Simulation summary

- CoPt4Ni in P4/mmm: r²SCAN bulk modulus 244 GPa
- ordered InP0.5As0.5 in P21/m: DFT-LDA bulk modulus 61 GPa
- Cu7Te in Fm-3m: GGA-PBEsol bulk modulus 137 GPa
- RbPbIrH6 in P3m1: PET-OMAD-S (machine-learned potential) bulk modulus 25 GPa
- Mg2Cd3Se3Te2 in R3m: SevenNet-0 (machine-learned potential) bulk modulus 40 GPa
- RhCuGa2 in I-4m2: GGA-PBEsol bulk modulus 167 GPa
- Hg4Te3S in P-43m: SOGGA11 bulk modulus 29 GPa
- BaLaNi2As2 in P-3m1: HSE bulk modulus 81 GPa
- Sc2Se3 in R-3c: GGA-PBEsol bulk modulus 71 GPa
- KNbO2 in R3m: PET-OMat-S (machine-learned potential) bulk modulus 131 GPa
- Ti6ZrMoC4 in R3m: GGA-PBEsol bulk modulus 151 GPa
- In5Ga2P3As4 in R3m: GGA-PBEsol bulk modulus 62 GPa
- TiAuAl2 in P4/mmm: HSE bulk modulus 135 GPa
- ordered ZrSe0.75S1.25 in Cm: HSE06+D3(BJ) bulk modulus 44 GPa
- RbFeTe2 in C2/c: MACE-MPA-0 (machine-learned potential) bulk modulus 13 GPa
- Fe2Pt3Mn in C2/m: PET-OMat-S (machine-learned potential) (remark: not the ground state) bulk modulus 164 GPa
- ReNi2 in Cmcm: GGA-PBEsol bulk modulus 299 GPa
- CoB in Cmcm: GGA-PBEsol bulk modulus 323 GPa
- KInS2 in I-4m2: GGA-PBEsol bulk modulus 34 GPa
- Ti4Co7Ni in P2/m: EAM (force field) bulk modulus 157 GPa
- Ga2B2N2SbAs in Cm: GGA-PBEsol bulk modulus 125 GPa
- MgTi2Mo in P4/mmm: HSE bulk modulus 100 GPa
- Sr2Ni3 in Immm: r²SCAN bulk modulus 49 GPa
- ordered Sr0.5Ca0.5Cl2 in P4/mmm, superlattice with a 1 + 1 repeat: PET-MAD-S 1.6 (machine-learned potential) bulk modulus 42 GPa